Simulation summary

## La2Te3 in R-3c
r2SCAN+rVV10 results
electric field gradient Vzz at La: 0.94 ×10²¹ V/m²
quadrupole asymmetry parameter for lanthanum: 0.00
La NQCC (absolute value): 4.70 MHz
max. NQR freq. (La): 1.01 MHz
electric field gradient Vzz at Te: -5.32 ×10²¹ V/m²
quadrupole asymmetry parameter for tellurium: 0.03

## CaAg2IrF8 in P2/m
DFT (r2SCAN) results
electric field gradient Vzz at Ag: 5.45 ×10²¹ V/m²
quadrupole asymmetry parameter for silver: 0.07
electric field gradient Vzz at Ca: 3.83 ×10²¹ V/m²
quadrupole asymmetry parameter for calcium: 0.93
Ca NQCC (absolute value): 3.78 MHz
max. NQR freq. (Ca): 0.734 MHz